Computed values

NaAgVF6 (P1) was studied in PBE+U, where its enthalpy of formation equals -2.71 eV/atom. Zn2SeTe (P3m1) was studied in DFT (PBEsol) (remark: without LO-TO splitting), where its ω_max(Γ) equals 213 cm^-1. Sc2O2Se (I4/mmm) was studied in MACE-MPA-0 (machine-learned potential), where its lowest optical phonon frequency at Γ (imaginary shown as negative) equals 21.40 cm^-1. TaRuIrCo (Pmmm) (-1.5% biaxial strain in the (100) plane) was studied in DFT-LDA, where its mean density of states in a window of roughly ±0.2 eV centred on E_F equals 0.796 states/eV per atom and its average Fermi velocity equals 4.193 10⁵ m/s.